At the PBE level, Pb substituting for Al in LaYAl2O6 (space group Imm2) (1 in 8) shows a net spin magnetic moment per cell of 1 μ_B and a max. atomic spin moment m_s of 0.279 μ_B.
According to PBEsol, C3ScZr2 (space group I4/mmm) has an average DOS within approximately ±0.2 eV of the Fermi level of 0.319 states/eV per atom.
At the revPBE+D3(BJ) level, Cd4SeTe3 (space group P-43m) shows a calculated energy band gap of 0.69 eV.
At the PBE level, a neutral oxygen vacancy (site 2 of 3) in O5Ta2 (space group Pbam) (oxygen-rich, 28 atoms/cell) shows a formation energy of 5.94 eV.
At the PBE level, chlorine replacing sulfur (site 2 of 6) in HgS2Zn (space group P3m1) (1/18 substitution) shows a cell parameter a of 4.020 Å, a lattice parameter c of 20.35 Å, an average of the 4 shortest interatomic distances from the doping site of 2.820 Å and a change in average atomic volume of 1.327 %.
At the PBEsol level, a neutral oxygen vacancy (site 2 of 4) in MgO3Zn2 (space group Pmm2) (24-atom supercell, referenced to the pure elements) shows a formation energy of 4.30 eV.
According to HSEsol, C6Hf2Si3Ti (space group Cm) has a calculated energy band gap of 1.87 eV.
According to PW91, Li4TiZr3 (space group I4mm) has a calculated energy band gap of 0.00 eV.